DFT results

formula & system & method & remark & outward kinetic energy left to the Al once it has escaped (estimated after a recoil of 18.42 eV) [eV] & outward kinetic energy left to the Al once it has escaped (estimated after a recoil of 19.43 eV) [eV] & outward kinetic energy left to the Al once it has escaped (estimated after a recoil of 22.52 eV) [eV] \\
\hline
bare α-Al2O3(0001) & recoil ejection of Al from the surface, kick 25° from the outward normal at a random open azimuth to the Al atom, which has 3 Al-O bonds to the surface and is outermost, 1.37 nm² cell at 0 K & r²SCAN molecular dynamics & not checked against measurements & 0.30 & 1.12 & 3.87 \\